crystal	system	method	remark	isotropic ¹⁷O hyperfine coupling [MHz]	principal ¹⁷O hyperfine value (smallest in size) [MHz]	principal ¹⁷O hyperfine value (middle in size) [MHz]	principal ¹⁷O hyperfine value (largest in size) [MHz]
amorphous In-Zn mixed oxide with a molar In-to-Zn ratio of 1:1	O atom (neighbours Zn at 1.96 Å (which has 4 O), In at 2.04 Å (5 O), In at 2.14 Å (5 O); 3.66 Å from the defect) at an O vacancy holding two H (charge +1; as two H on metals; the missing O was bonded to 2 In and 1 Zn; nearest metals Zn at 1.8 Å, In at 2.1 Å, In at 2.2 Å, In at 3.2 Å and In at 3.4 Å)	r²SCAN	a learned potential made the glass; the structure isn't a minimum in HSE06; this form is never the stable one in HSE06	-9.5	0.4	0.6	-29.5
amorphous In-Ga-Zn oxide (In:Ga:Zn = 1:4:1)	O atom (neighbours Ga at 1.87 Å (which has 4 O), Zn at 2.01 Å (4 O), Ga at 2.26 Å (5 O), In at 2.36 Å (5 O); H at 2.28 Å; 2.28 Å from the defect) at interstitial H (charge 0; as H on metal; nearest metals Zn at 1.7 Å, Zn at 1.8 Å, Ga at 2.9 Å, Ga at 3.0 Å and In at 3.1 Å)	HSE06 on r2SCAN geometries	a learned potential made the glass; the structure isn't a minimum in HSE06; this form is never the stable one in HSE06	-46.0	-19.0	-19.0	-100
amorphous form of InGaZnO4	O atom (neighbours Zn at 1.95 Å (which has 3 O), Zn at 1.98 Å (4 O), In at 2.15 Å (6 O), In at 2.34 Å (6 O); 2.83 Å from the defect) at an O vacancy holding one H (charge 0; as H on metal; the missing O was bonded to 1 In, 1 Ga and 1 Zn; nearest metals In at 1.9 Å, Zn at 2.0 Å, Ga at 2.3 Å, In at 2.8 Å and In at 3.5 Å)	LAK on r2SCAN geometries	not checked against measurements; a learned potential made the glass; it may ionize in a larger cell; this form is never the stable one in HSE06	-55.9	-46.6	-46.8	-74.3
amorphous phase of In-Ga-Zn-O with 1:3:2 cation stoichiometry	O atom (neighbours Ga at 1.83 Å (which has 4 O), Zn at 1.93 Å (4 O), Zn at 1.96 Å (4 O); 2.37 Å from the defect) at interstitial H (charge 0; as H on metal; nearest metals Zn at 1.8 Å, Ga at 1.9 Å, Ga at 2.8 Å, Ga at 2.8 Å and Zn at 3.1 Å)	HSE06 on r2SCAN geometries	a learned potential made the glass; this form is never the stable one in HSE06	-22.0	17.0	17.0	-98.0
amorphous phase of In-Ga-Zn-O with 2:1:1 cation stoichiometry	O atom (neighbours Zn at 1.92 Å (which has 4 O), Zn at 1.95 Å (4 O), In at 2.20 Å (5 O), In at 2.28 Å (5 O); 2.63 Å from the defect) at an O vacancy holding two H (charge +1; as two H on metals; the missing O was bonded to 1 In, 1 Ga and 2 Zn; nearest metals In at 1.8 Å, Zn at 2.2 Å, Zn at 2.2 Å, Ga at 2.3 Å and Zn at 3.5 Å)	HSE06 on r2SCAN geometries	a learned potential made the glass; the structure isn't a minimum in HSE06; this form is never the stable one in HSE06	-13.5	-1.4	-1.7	-37.3
amorphous Ga-Zn oxide (Ga:Zn = 5:1)	O atom (neighbours Ga at 1.89 Å (which has 5 O), Ga at 1.89 Å (4 O), Ga at 1.92 Å (3 O); 2.62 Å from the defect) at an O vacancy holding one H (charge 0; as H on metal; the missing O was bonded to 3 Ga; nearest metals Ga at 1.3 Å, Ga at 1.7 Å, Ga at 2.8 Å, Ga at 3.3 Å and Ga at 3.5 Å)	LAK on r2SCAN geometries	not checked against measurements; a learned potential made the glass; this form is never the stable one in HSE06	-48.6	-39.1	-39.3	-67.5
amorphous phase of In-Ga-Zn-O with 1:3:6 cation stoichiometry	O atom (neighbours Ga at 1.86 Å (which has 4 O), Ga at 1.87 Å (3 O), Zn at 2.10 Å (5 O); 3.18 Å from the defect) at an O vacancy (charge +1; the missing O was bonded to 2 Ga and 1 Zn; nearest metals Ga at 1.7 Å, Zn at 2.6 Å, Zn at 3.1 Å, Ga at 3.2 Å and Zn at 3.5 Å)	r²SCAN	not checked against measurements; a learned potential made the glass; this form is never the stable one in HSE06	-72.3	-63.2	-63.4	-90.3
amorphous In-Ga mixed oxide with a molar In-to-Ga ratio of 1:5	O atom (neighbours Ga at 1.82 Å (which has 4 O), Ga at 2.04 Å (4 O), Ga at 2.05 Å (4 O); 1.6 Å from the defect) at an O vacancy (charge +1; the missing O was bonded to 3 Ga; nearest metals Ga at 1.5 Å, Ga at 1.9 Å, Ga at 2.1 Å, Ga at 3.2 Å and Ga at 3.5 Å)	r²SCAN	not checked against measurements; a learned potential made the glass; this form is never the stable one in HSE06	-139	-123	-124	-170
amorphous phase of In-Ga-Zn-O with 1:2:1 cation stoichiometry	O atom (neighbours Ga at 1.82 Å (which has 4 O), Zn at 1.99 Å (4 O), In at 2.16 Å (4 O); 3.06 Å from the defect) at an O vacancy (charge +1; the missing O was bonded to 1 In and 2 Ga; nearest metals Ga at 1.7 Å, In at 1.8 Å, Ga at 2.8 Å, Zn at 3.3 Å and Ga at 3.4 Å)	HSE06 on r2SCAN geometries	not checked against measurements; a learned potential made the glass; this form is never the stable one in HSE06	-46.2	-30.9	-31.4	-76.4
amorphous In-Ga oxide (In:Ga = 1:1)	O atom (neighbours Ga at 1.88 Å (which has 4 O), In at 2.05 Å (5 O), In at 2.23 Å (6 O); 2.46 Å from the defect) at an O vacancy (charge +1; the missing O was bonded to 1 In and 2 Ga; nearest metals Ga at 1.7 Å, Ga at 2.0 Å, In at 2.3 Å, In at 3.5 Å and In at 3.5 Å)	HSE06 on r2SCAN geometries	not checked against measurements; a learned potential made the glass; this form is never the stable one in HSE06	-62.7	-52.1	-52.8	-83.3
amorphous phase of In-Ga-Zn-O with 4:2:3 cation stoichiometry	O atom (neighbours Ga at 1.87 Å (which has 3 O), Zn at 1.97 Å (4 O), Zn at 2.01 Å (4 O), In at 2.44 Å (6 O); 2.86 Å from the defect) at an O vacancy (charge +1; the missing O was bonded to 1 In, 1 Ga and 1 Zn; nearest metals Ga at 1.7 Å, In at 2.3 Å, Zn at 2.4 Å, In at 2.9 Å and Zn at 3.2 Å)	HSE06 on r2SCAN geometries	not checked against measurements; a learned potential made the glass; it may ionize in a larger cell; this form is never the stable one in HSE06	-43.2	-33.0	-33.5	-63.2
amorphous phase of In-Ga-Zn-O with 2:1:3 cation stoichiometry	O atom (neighbours Ga at 1.86 Å (which has 3 O), Zn at 1.97 Å (4 O), In at 2.15 Å (5 O); 2.86 Å from the defect) at an O vacancy (charge +1; the missing O was bonded to 1 Ga and 2 Zn; nearest metals Ga at 1.7 Å, Zn at 2.0 Å, Zn at 2.1 Å, Zn at 3.0 Å and Ga at 3.5 Å)	r²SCAN	not checked against measurements; a learned potential made the glass; this form is never the stable one in HSE06	-38.8	-28.6	-28.7	-59.1
amorphous phase of In-Ga-Zn-O with 4:1:1 cation stoichiometry	O atom (neighbours In at 2.08 Å (which has 4 O), In at 2.11 Å (6 O), Zn at 2.11 Å (4 O), In at 2.25 Å (6 O); 2.93 Å from the defect) at an O vacancy holding one H (charge 0; as H on metal; the missing O was bonded to 3 In and 1 Ga; nearest metals In at 1.8 Å, In at 1.9 Å, In at 2.5 Å, In at 3.3 Å and In at 3.4 Å)	HSE06 on r2SCAN geometries	not checked against measurements; a learned potential made the glass; it may ionize in a larger cell; this form is never the stable one in HSE06	-68.0	-52.0	-52.0	-100
amorphous Ga-Zn mixed oxide with a molar Ga-to-Zn ratio of 1:1	O atom (neighbours Ga at 1.87 Å (which has 3 O), Ga at 1.90 Å (5 O), Zn at 1.99 Å (5 O), Zn at 2.44 Å (4 O); 2.66 Å from the defect) at an O vacancy (charge +1; the missing O was bonded to 1 Ga and 2 Zn; nearest metals Ga at 1.5 Å, Zn at 2.1 Å, Zn at 2.2 Å, Ga at 2.9 Å and Ga at 3.2 Å)	HSE06 on r2SCAN geometries	not checked against measurements; a learned potential made the glass; this form is never the stable one in HSE06	-80.0	-62.0	-62.0	-117
amorphous phase of In-Ga-Zn-O with 3:2:1 cation stoichiometry	O atom (neighbours Ga at 1.82 Å (which has 3 O), In at 2.14 Å (6 O), In at 2.17 Å (6 O); 2.98 Å from the defect) at an O vacancy (charge +1; the missing O was bonded to 1 In and 2 Ga; nearest metals Ga at 1.8 Å, Ga at 2.1 Å, In at 2.6 Å, Ga at 3.3 Å and Zn at 3.6 Å)	r²SCAN	not checked against measurements; a learned potential made the glass; it may ionize in a larger cell; this form is never the stable one in HSE06	-40.8	-33.2	-33.5	-55.9
amorphous In-Ga mixed oxide with a molar In-to-Ga ratio of 1:2	O atom (neighbours Ga at 1.94 Å (which has 5 O), Ga at 2.10 Å (6 O), In at 2.25 Å (5 O), In at 2.28 Å (3 O); 2.38 Å from the defect) at an O vacancy holding one H (charge 0; as H on metal; the missing O was bonded to 2 In and 1 Ga; nearest metals Ga at 1.8 Å, In at 2.2 Å, In at 2.3 Å, Ga at 3.0 Å and Ga at 3.4 Å)	LAK on r2SCAN geometries	not checked against measurements; a learned potential made the glass; this form is never the stable one in HSE06	-28.0	-19.8	-20.5	-43.7
amorphous Ga-Zn mixed oxide with a molar Ga-to-Zn ratio of 2:1	O atom (neighbours Ga at 1.80 Å (which has 4 O), Ga at 1.94 Å (5 O), Ga at 1.97 Å (3 O); 2.9 Å from the defect) at an O vacancy holding one H (charge 0; as H on metal; the missing O was bonded to 2 Ga and 2 Zn; nearest metals Ga at 1.9 Å, Zn at 2.1 Å, Ga at 2.1 Å, Zn at 3.2 Å and Ga at 3.2 Å)	LAK on r2SCAN geometries	not checked against measurements; a learned potential made the glass; this form is never the stable one in HSE06	-35.1	-25.5	-25.6	-54.1